DFT results

crystal; symmetry; case; method; surface energy γ [J m⁻²]
double perovskite Ba2NiMoO6; Fm-3m; (221) surface; r2SCAN+U+rVV10; 1.31
Ba7Al4Ge9; Fmm2; (131) surface; DFT-r2SCAN; 0.63
CaZn15Si8O32; P1; (010) surface; DFT-r2SCAN; 0.92
orthorhombic O1 Sc4 Y1(100) surface; Cmcm, orthorhombic; -; DFT-r2SCAN; 1.05
monoclinic Ga1 Ir1 La2(101̄) surface; P2₁/m, monoclinic; -; DFT-r2SCAN; 0.67
orthorhombic Cu2 Se2 Si1 Te2 Zn1(113) surface; Fmm2, orthorhombic; -; r2SCAN+rVV10; 0.55
InGaN2; Pna21; (010) surface; DFT-r2SCAN; 1.68
tetragonal Mn2 Rh1 Ti3(101) surface; P4/mmm, tetragonal; -; DFT-r2SCAN; 2.17
tetragonal Si3 Yb5(100) surface; I4/mcm, tetragonal; -; DFT-r2SCAN; 1.18
Heusler Au₂ZrIn(211) surface; -; -; DFT-PBEsol; 1.31
monoclinic O9 Ti2 V4(001) surface; C2/c, monoclinic; -; r2SCAN+U+rVV10; 1.75
monoclinic Ca5 N6 Ti2(111̄) surface; C2/c, monoclinic; -; DFT-r2SCAN; 0.97